Simulation summary

monoclinic IrNa$_2$Cs$_2$O$_4$ (C2/m, No. 12)
functional: r2SCAN
conduction-band density-of-states effective mass: 19 m_0
effective conduction band density of states (300 K): 2.2e+21 per cm³
energy difference from the first conduction band to the next with the same spin: 0.03 eV
effective mass of a hole (m*$_h$): 49 m_0
hole DOS mass m$_{dh}$: 12 m_0
valence-band effective DOS at 300 K: 1e+21 per cm³

γ-indium sulfide (P$\bar{3}$m1, No. 164)
functional: r2SCAN+rVV10
conduction-band density-of-states effective mass: 0.71 m_0
effective conduction band density of states (300 K): 1.5e+19 per cm³
energy offset of the second conduction band from the first: 2.95 eV
effective mass of a hole (m*$_h$): 0.90 m_0
hole DOS mass m$_{dh}$: 6.1 m_0
valence-band effective DOS at 300 K: 3.8e+20 per cm³

orthorhombic CaWO$_4$ (calcium tungstate) (Cmc2$_1$, No. 36)
functional: r2SCAN
conduction-band density-of-states effective mass: 3.1 m_0
effective conduction band density of states (300 K): 1.4e+20 per cm³
energy offset of the second conduction band from the first: 0.00 eV
effective mass of a hole (m*$_h$): 3.4 m_0
hole DOS mass m$_{dh}$: 9.7 m_0
valence-band effective DOS at 300 K: 7.5e+20 per cm³

monoclinic Sr$_2$CrCO$_3$F$_5$ (P2$_1$/c, No. 14)
functional: r2SCAN+U
conduction-band density-of-states effective mass: 14 m_0
effective conduction band density of states (300 K): 1.3e+21 per cm³
energy difference from the first conduction band to the next with the same spin: 0.00 eV
spin splitting between the conduction band edges: 0.68 eV
effective mass of a hole (m*$_h$): 48 m_0
hole DOS mass m$_{dh}$: 15 m_0

trigonal BiB$_2$O$_4$F (P3$_2$, No. 145)
functional: r2SCAN
conduction-band density-of-states effective mass: 5.5 m_0
effective conduction band density of states (300 K): 3.2e+20 per cm³
energy offset of the second conduction band from the first: 0.09 eV
effective mass of a hole (m*$_h$): 6.1 m_0
hole DOS mass m$_{dh}$: 9.4 m_0
valence-band effective DOS at 300 K: 7.2e+20 per cm³

orthorhombic SnFeCs$_2$Br$_6$ (Immm, No. 71)
functional: r2SCAN+U+rVV10
conduction-band density-of-states effective mass: 1.6 m_0
effective conduction band density of states (300 K): 5.2e+19 per cm³
energy difference from the first conduction band to the next with the same spin: 0.12 eV
effective mass of a hole (m*$_h$): 1.0 m_0
hole DOS mass m$_{dh}$: 2.1 m_0
valence-band effective DOS at 300 K: 7.4e+19 per cm³

monoclinic CdRbPO$_4$ (P2$_1$/m, No. 11)
functional: r2SCAN
conduction-band density-of-states effective mass: 0.51 m_0
effective conduction band density of states (300 K): 9.3e+18 per cm³
energy offset of the second conduction band from the first: 2.27 eV
effective mass of a hole (m*$_h$): 7.1 m_0
hole DOS mass m$_{dh}$: 11 m_0
valence-band effective DOS at 300 K: 9.6e+20 per cm³

tetragonal CdCuAgSiSe$_4$ (I$\bar{4}$, No. 82)
functional: r2SCAN
conduction-band density-of-states effective mass: 0.11 m_0
effective conduction band density of states (300 K): 9.6e+17 per cm³
energy offset of the second conduction band from the first: 1.48 eV
effective mass of a hole (m*$_h$): 0.89 m_0
hole DOS mass m$_{dh}$: 1.6 m_0
valence-band effective DOS at 300 K: 5.2e+19 per cm³